According to DFT-PBE, HfReC2 (hafnium rhenium carbide) (P63/mmc) has a heat of formation of -0.16 eV per atom.